Calculated properties

Si dangling bond (backed by one Ge, one O and one Si) with added OH near the interface of HfO2/SiO2 on Si0.75Ge0.25(001) strained to Si, depth 0.6 Å in Si₀.₇₅Ge₀.₂₅ from interface 1, upper Si₀.₇₅Ge₀.₂₅(001)/SiO₂ interface by HISS (remark: one site in one model; shallow levels aren't counted; a lower structure may be missing) -> stable charge from the valence band maximum to the conduction band minimum of Si₀.₇₅Ge₀.₂₅ 0.00 e
Si dangling bond (backed by two O and one Si) with added F near the interface of SiO2 on Si0.75Ge0.25(110) strained to Si, d_int = 1.4 Å (in a-SiO₂, from interface #1) by r²SCAN (remark: one site in one model; shallow levels aren't counted; a lower structure may be missing) -> stable charge from the valence band maximum to the conduction band minimum of Si₀.₇₅Ge₀.₂₅ 0.00 e